First-principles data

## InGaZnO4 in a low-density amorphous state at 5.53 g/cm³, In atom (neighbours O at 2.02, 2.10, 2.18 and 2.23 Å; H at 1.88 Å; nearest metal In at 3.24 Å; 1.88 Å from the defect) at an O vacancy holding two H (charge 0; as two H on metals; the missing O was bonded to 4 In; nearest metals In at 2.1 Å, In at 2.3 Å, In at 2.3 Å, In at 2.5 Å and Zn at 3.5 Å)
r2SCAN meta-GGA results
remark: not checked against measurements; a learned potential made the glass; the structure isn't a minimum in HSE06; with the core hole its sign may differ
initial-state In 1s core-level binding energy shift relative to the In average in the defect-free film: 0.32 eV
initial-state In 1s core-level binding energy shift relative to the same atom in the defect-free structure: 0.30 eV

## amorphous oxide of In and Ga in the atomic ratio 3:1, In atom (bonded to 5 O; 2.05 Å from the defect) at an O vacancy (charge 0; the missing O was bonded to 4 In; nearest metals In at 1.9 Å, In at 2.1 Å, In at 2.3 Å, In at 3.0 Å and Ga at 3.2 Å)
r2SCAN meta-GGA results
remark: not checked against measurements; a learned potential made the glass; it may ionize in a larger cell; with the core hole its sign may differ
initial-state In 1s core-level binding energy shift relative to the In average in the defect-free film: -0.05 eV
initial-state In 1s core-level binding energy shift relative to the same atom in the defect-free structure: -0.29 eV

## amorphous In2O3 (a-In2O3), In atom (with a share of the trapped electrons; neighbours O at 2.12, 2.15, 2.28, 2.28 and 2.44 Å; nearest metal In at 3.09 Å; 2.09 Å from the defect) at an O vacancy (charge 0; the missing O was bonded to 3 In; nearest metals In at 1.7 Å, In at 2.1 Å, In at 2.3 Å, In at 3.3 Å and In at 4.0 Å)
r2SCAN meta-GGA results
remark: not checked against measurements; a learned potential made the glass; the structure isn't a minimum in HSE06; it may ionize in a larger cell; with the core hole its sign may differ
initial-state In 1s core-level binding energy shift relative to the In average in the defect-free film: 0.46 eV
initial-state In 1s core-level binding energy shift relative to the same atom in the defect-free structure: 0.44 eV

## amorphous In-Ga-Zn oxide (In:Ga:Zn = 1:2:1), In atom (bonded to 6 O; 3.49 Å from the defect) at an O vacancy (charge +2; the missing O was bonded to 1 Ga and 3 Zn; nearest metals Zn at 2.2 Å, Zn at 2.4 Å, Ga at 2.7 Å, Zn at 2.9 Å and In at 3.5 Å)
r2SCAN meta-GGA results
remark: not checked against measurements; a learned potential made the glass; without the cell's charged background, about 0.2 eV higher per unit of positive charge; with the core hole its sign may differ
initial-state In 1s core-level binding energy shift relative to the In average in the defect-free film: -0.47 eV
initial-state In 1s core-level binding energy shift relative to the same atom in the defect-free structure: 0.05 eV

## amorphous In-Ga-Zn oxide (In:Ga:Zn = 5:1:6), In atom (bonded to 5 O and 1 H; to 5 O without the defect; 1.96 Å from the defect) at interstitial H (charge -1; as H on metal; nearest metals Zn at 1.7 Å, In at 2.0 Å, In at 2.8 Å, In at 3.0 Å and Zn at 3.1 Å)
r2SCAN meta-GGA results
remark: not checked against measurements; a learned potential made the glass; usually not the lowest form at this charge; without the cell's charged background, about 0.2 eV higher per unit of positive charge; with the core hole its sign may differ
initial-state In 1s core-level binding energy shift relative to the In average in the defect-free film: 0.11 eV
initial-state In 1s core-level binding energy shift relative to the same atom in the defect-free structure: -0.04 eV

## amorphous oxide of In and Ga in the atomic ratio 2:1, In atom (neighbours O at 2.06, 2.08, 2.15, 2.20, 2.25 and 2.57 Å; nearest metal In at 3.13 Å), defect-free, melt-quenched sample 1
r2SCAN meta-GGA results
remark: not checked against measurements; a learned potential made the glass
initial-state In 1s core-level binding energy shift relative to the In average in the defect-free film: -0.10 eV

## amorphous In-Ga-Zn oxide (In:Ga:Zn = 2:1:1), In atom (bonded to 5 O; 2.59 Å from the defect) at interstitial H (charge -1; as a hydroxyl; nearest metals Ga at 2.4 Å, Zn at 2.5 Å, In at 2.6 Å, Zn at 2.7 Å and Ga at 3.1 Å)
r2SCAN meta-GGA results
remark: not checked against measurements; a learned potential made the glass; metals trap two of the electrons, and in HSE06 such forms are almost never as stable as charge +1; includes a lasting rearrangement of the glass; without the cell's charged background, about 0.2 eV higher per unit of positive charge; with the core hole its sign may differ
initial-state In 1s core-level binding energy shift relative to the In average in the defect-free film: 0.18 eV
initial-state In 1s core-level binding energy shift relative to the same atom in the defect-free structure: 0.08 eV

## amorphous oxide of In and Zn in the atomic ratio 5:1, In atom (bonded to 5 O; 2.85 Å from the defect) at interstitial H (charge -1; as a hydroxyl; nearest metals In at 2.4 Å, In at 2.7 Å, In at 2.7 Å, In at 2.7 Å and In at 2.8 Å)
r2SCAN meta-GGA results
remark: not checked against measurements; a learned potential made the glass; it may ionize in a larger cell; metals trap two of the electrons, and in HSE06 such forms are almost never as stable as charge +1; without the cell's charged background, about 0.2 eV higher per unit of positive charge; with the core hole its sign may differ
initial-state In 1s core-level binding energy shift relative to the In average in the defect-free film: -0.16 eV
initial-state In 1s core-level binding energy shift relative to the same atom in the defect-free structure: -0.18 eV

## amorphous InGaZnO_x (In/Ga/Zn molar ratio 3/1/1), In atom (bonded to 5 O; 3.86 Å from the defect) at an O vacancy (charge 0; the missing O was bonded to 2 In and 2 Zn; nearest metals In at 1.8 Å, Zn at 2.0 Å, Zn at 2.1 Å, In at 2.4 Å and Zn at 3.2 Å)
r2SCAN meta-GGA results
remark: not checked against measurements; a learned potential made the glass; with the core hole its sign may differ
initial-state In 1s core-level binding energy shift relative to the In average in the defect-free film: -0.07 eV
initial-state In 1s core-level binding energy shift relative to the same atom in the defect-free structure: -0.15 eV

## amorphous oxide of In and Zn in the atomic ratio 1:1, In atom (bonded to 5 O; 3.91 Å from the defect) at an O vacancy holding one H (charge +1; as H on metal; the missing O was bonded to 4 In; nearest metals In at 2.1 Å, In at 2.2 Å, In at 2.2 Å, In at 2.4 Å and Zn at 3.5 Å)
r2SCAN meta-GGA results
remark: not checked against measurements; a learned potential made the glass; without the cell's charged background, about 0.2 eV higher per unit of positive charge; with the core hole its sign may differ
initial-state In 1s core-level binding energy shift relative to the In average in the defect-free film: 0.07 eV
initial-state In 1s core-level binding energy shift relative to the same atom in the defect-free structure: 0.00 eV

## amorphous InGaZnO_x (In/Ga/Zn molar ratio 3/1/2), In atom (bonded to 5 O; 3.64 Å from the defect) at interstitial H (charge -1; as H on metal; nearest metals Zn at 1.8 Å, In at 1.8 Å, Ga at 2.3 Å, Zn at 2.6 Å and In at 3.5 Å)
r2SCAN meta-GGA results
remark: not checked against measurements; a learned potential made the glass; usually not the lowest form at this charge; without the cell's charged background, about 0.2 eV higher per unit of positive charge; with the core hole its sign may differ
initial-state In 1s core-level binding energy shift relative to the In average in the defect-free film: 0.14 eV
initial-state In 1s core-level binding energy shift relative to the same atom in the defect-free structure: 0.11 eV

## amorphous InGaZnO_x (In/Ga/Zn molar ratio 10/1/1), In atom (with a share of the trapped electrons; neighbours O at 2.08, 2.16, 2.30 and 2.34 Å; nearest metal Ga at 3.25 Å; 1.74 Å from the defect) at an O vacancy (charge 0; the missing O was bonded to 4 In; nearest metals In at 1.7 Å, In at 2.3 Å, In at 2.6 Å, In at 2.7 Å and Ga at 3.4 Å)
r2SCAN meta-GGA results
remark: not checked against measurements; a learned potential made the glass; it may ionize in a larger cell; with the core hole its sign may differ
initial-state In 1s core-level binding energy shift relative to the In average in the defect-free film: 0.22 eV
initial-state In 1s core-level binding energy shift relative to the same atom in the defect-free structure: 0.16 eV

## amorphous InGaZnO_x (In/Ga/Zn molar ratio 1/1/2), In atom (bonded to 6 O; 3.52 Å from the defect) at an O vacancy holding one H (charge +1; as H on metal; the missing O was bonded to 2 In and 2 Zn; nearest metals In at 1.9 Å, Zn at 2.5 Å, In at 2.6 Å, Zn at 3.0 Å and Zn at 3.4 Å)
r2SCAN meta-GGA results
remark: not checked against measurements; a learned potential made the glass; without the cell's charged background, about 0.2 eV higher per unit of positive charge; with the core hole its sign may differ
initial-state In 1s core-level binding energy shift relative to the In average in the defect-free film: 0.11 eV
initial-state In 1s core-level binding energy shift relative to the same atom in the defect-free structure: 0.12 eV

## amorphous In-Ga-Zn oxide (In:Ga:Zn = 3:2:1), In atom (bonded to 5 O; 3.62 Å from the defect) at an O vacancy (charge +2; the missing O was bonded to 2 In and 1 Ga; nearest metals In at 2.2 Å, Ga at 2.3 Å, In at 2.6 Å, In at 3.0 Å and Ga at 3.4 Å)
r2SCAN meta-GGA results
remark: not checked against measurements; a learned potential made the glass; without the cell's charged background, about 0.2 eV higher per unit of positive charge; with the core hole its sign may differ
initial-state In 1s core-level binding energy shift relative to the In average in the defect-free film: 0.10 eV
initial-state In 1s core-level binding energy shift relative to the same atom in the defect-free structure: -0.07 eV

## amorphous In-Ga-Zn oxide (In:Ga:Zn = 2:1:3), In atom (bonded to 4 O and 1 H; to 4 O without the defect; 1.96 Å from the defect) at interstitial H (charge -1; as H on metal; nearest metals Zn at 1.7 Å, In at 2.0 Å, Zn at 3.0 Å, In at 3.0 Å and Zn at 3.5 Å)
r2SCAN meta-GGA results
remark: not checked against measurements; a learned potential made the glass; usually not the lowest form at this charge; without the cell's charged background, about 0.2 eV higher per unit of positive charge; with the core hole its sign may differ
initial-state In 1s core-level binding energy shift relative to the In average in the defect-free film: 0.23 eV
initial-state In 1s core-level binding energy shift relative to the same atom in the defect-free structure: -0.17 eV

## amorphous oxide of In and Zn in the atomic ratio 1:3, In atom (with a share of the trapped electrons; neighbours O at 2.16, 2.19, 2.22 and 2.28 Å; nearest metal Zn at 2.77 Å; 1.89 Å from the defect) at an O vacancy (charge 0; the missing O was bonded to 2 In and 2 Zn; nearest metals Zn at 1.5 Å, In at 1.9 Å, In at 2.4 Å, Zn at 2.6 Å and Zn at 3.0 Å)
r2SCAN meta-GGA results
remark: not checked against measurements; a learned potential made the glass; it may ionize in a larger cell; includes a lasting rearrangement of the glass; with the core hole its sign may differ
initial-state In 1s core-level binding energy shift relative to the In average in the defect-free film: 0.12 eV
initial-state In 1s core-level binding energy shift relative to the same atom in the defect-free structure: 0.16 eV